Computed values

crystal & space group & system & method & result \\
\hline
CoSb2-type RhP$_{2}$ & - & - & r²SCAN & density of electronic states g(E) within roughly 0.4 eV on either side of the Fermi level 0.352 states/eV per atom \\
AlWNb$_{2}$ & P4/mmm, no. 123 & - & LDA (VWN) & density of electronic states g(E) within roughly 0.4 eV on either side of the Fermi level 0.767 states/eV per atom \\
HfNb3Si2C6 & P3m1 & on the lattice of HfTi3Si2C6 & HSE & density of electronic states g(E) within roughly 0.4 eV on either side of the Fermi level 0.268 states/eV per atom \\
ordered Hf$_{1.5}$Zr$_{0.5}$MoN$_{3}$ & P$\bar{6}$m2, no. 187 & - & MS-PBEl & density of electronic states g(E) within roughly 0.4 eV on either side of the Fermi level 0.502 states/eV per atom \\
Al$_{4}$PdSi & I4$_{1}$/amd, no. 141 & - & WC & density of electronic states g(E) within roughly 0.4 eV on either side of the Fermi level 0.284 states/eV per atom \\
Ga$_{12}$Mn & Im$\bar{3}$, no. 204 & - & HSE & density of electronic states g(E) within roughly 0.4 eV on either side of the Fermi level 0.345 states/eV per atom; near-E$_{F}$ spin polarization -7.87 %; largest atomic spin magnetic moment 4.133 μB \\
Pd$_{2}$Nb & C2/m, no. 12 & - & revTPSS & density of electronic states g(E) within roughly 0.4 eV on either side of the Fermi level 0.641 states/eV per atom \\
Sc2Au3Cu & P4mm & - & optB88-vdW & density of electronic states g(E) within roughly 0.4 eV on either side of the Fermi level 0.362 states/eV per atom \\
GaIn$_{2}$Sr$_{6}$Si$_{3}$ & C2, no. 5 & - & HSE & density of electronic states g(E) within roughly 0.4 eV on either side of the Fermi level 0.306 states/eV per atom; mixing energy relative to Sr$_{2}$InSi and Sr$_{2}$GaSi in the Amm2 structure 2.817 meV per atom \\
Ga3AsBi2 & Cmc21 & - & TASK & density of electronic states g(E) within roughly 0.4 eV on either side of the Fermi level 0.028 states/eV per atom \\
HfCrAs$_{2}$ & P$\bar{3}$m1, no. 164 & biaxial ε$_{∥}$ = -2%, (0001) plane & GGA-PBEsol & density of electronic states g(E) within roughly 0.4 eV on either side of the Fermi level 0.483 states/eV per atom; maximum phonon frequency at Γ (simulation cell) 270.1 cm-1; largest atomic spin magnetic moment 2.556 μB; strain energy per atom 7.095 meV per atom; half-trace of the in-plane stress tensor (compression negative) -3.344 GPa \\
PdTaSi & Pnma, no. 62 & - & MS1 & density of electronic states g(E) within roughly 0.4 eV on either side of the Fermi level 0.504 states/eV per atom \\
PbNi2Sn2O7 & I4/mmm & on the lattice of BaNi2Sn2O7 & LDA & density of electronic states g(E) within roughly 0.4 eV on either side of the Fermi level 0.346 states/eV per atom; near-E$_{F}$ spin polarization -34.35 %; largest atomic spin magnetic moment 1.405 μB \\
CrTiAs2 & P-3m1 & on the lattice of CrHfAs2 & r²SCAN+rVV10 & density of electronic states g(E) within roughly 0.4 eV on either side of the Fermi level 0.596 states/eV per atom; largest atomic spin magnetic moment 3.226 μB \\
Tl$_{2}$CuAgSe$_{4}$ & I$\bar{4}$2m, no. 121 & - & GGA-PBEsol & density of electronic states g(E) within roughly 0.4 eV on either side of the Fermi level 0.219 states/eV per atom; Hill-averaged shear modulus G$_{H}$ 15.21 GPa; Hill-averaged Young's modulus 41.63 GPa; elastic constant C$_{11}$ 66.19 GPa; elastic constant C$_{12}$ 47.87 GPa; elastic constant C$_{13}$ 46.97 GPa \\
Ir$_{2}$RbAs$_{2}$ & I4/mmm, no. 139 & - & r²SCAN & density of electronic states g(E) within roughly 0.4 eV on either side of the Fermi level 0.275 states/eV per atom \\